* BeCsF$_{3}$ [Pm$\bar{3}$m]: r2SCAN meta-GGA formation energy -2.7 eV per atom
* SrAcTl2 [Amm2]: r2SCAN meta-GGA formation energy -0.5 eV per atom
* Sr$_{2}$AtIF$_{2}$ [P4mm]: r²SCAN+rVV10 formation energy -3.1 eV per atom
* CsCd13 [Fm-3c]: r2SCAN meta-GGA formation energy -0.1 eV per atom